Computed values

Formula	Space group	System	Method	Result
PbBiO2F	P21/m	(100) surface, 12.3 Å film	LDA	electron affinity (EA) 3.21 eV
K2NiF4-type distrontium ruthenate	-	-	optB88-vdW	near-Fermi-level density of states (DOS, window half-width ≈ 0.4 eV) 0.472 states/eV per atom